the reaction CH3CH2OH* → CH3CH2O* + H* on Mo(110) precovered with 10.7 O per nm², 1.12 nm² cell by RPBE//rev-vdW-DF2 (remark: the layer has a lower arrangement that the search missed) -> energy barrier for the surface reaction from the adsorbed initial state 0.83 eV, TS energy shift, covered minus clean surface, gas-referenced 0.46 eV
reaction Ru(cymene)(tmm)* → Ru(cymene)* + tmm* on Ru(0001) precovered with 1.9 tmm per nm², 1.59 nm² cell, cymene: p-cymene, tmm: trimethylenemethane by rev-vdW-DF2 (remark: this method missed its lab check on clean surfaces' barriers; only an estimate, as no saddle converged) -> energy barrier for the surface reaction from the adsorbed initial state 1.82 eV, ETS − E(gas-phase reactant) 0.83 eV
reaction SiHCl3* → SiHCl2* + Cl* on Si-terminated PtSi(011) (axes b < a < c) precovered with 6.3 Cl per nm², periodic surface cell of 1.58 square nanometres by rev-vdW-DF2 (remark: this method missed its lab check on clean surfaces' barriers; the barrier may be too high, as the path starts above the reactants' lowest state; the surface itself rearranges) -> energy barrier for the surface reaction from the adsorbed initial state 2.31 eV, ETS − E(gas-phase reactant) 1.99 eV
reaction Cu(Me-amd)* → Cu* + Me-amd* on Al/Cu-terminated θ-CuAl2(101), Me-amd: N,N'-dimethylacetamidinate by optB88-vdW//rev-vdW-DF2 (remark: the same calculation in rev-vdW-DF2 missed its lab check) -> energy barrier for the surface reaction from the adsorbed initial state 0.36 eV, ETS − E(gas-phase reactant) -4.41 eV
reaction Rh(hfac)(CO)2* → Rh(CF3C(O)CC(CF3)O)(CO)2* + H* on Rh(100), hfac: hexafluoroacetylacetonate by optB88-vdW//rev-vdW-DF2 (remark: the same calculation in rev-vdW-DF2 missed its lab check) -> energy barrier for the surface reaction from the adsorbed initial state 1.23 eV, ETS − E(gas-phase reactant) -3.01 eV
reaction Zr(CH3O)(MeCp)* → Zr(CH3O)* + (MeCp)* on Al-terminated D023-ZrAl3(110) by RPBE//rev-vdW-DF2 (remark: DFT didn't follow the whole path; the saddle is mainly another motion than the bond's breaking) -> energy barrier for the surface reaction from the adsorbed initial state 1.65 eV
cyclopentadiene dehydrogenation (C5H6* → C5H5* + H*) on Si/Ti-terminated Ti5Si3(0001) by rev-vdW-DF2 (remark: this method missed its lab check; the program warned about an electronic state) -> energy barrier for the surface reaction from the adsorbed initial state 0.50 eV, ETS − E(gas-phase reactant) -1.76 eV
the reaction RuH(PF3)4* → RuH(PF3)3* + PF3* on Al/Ru-terminated RuAl(110) by rev-vdW-DF2 (remark: this method missed its lab check; a lower path, on which other bonds change too, may exist) -> energy barrier for the surface reaction from the adsorbed initial state 0.37 eV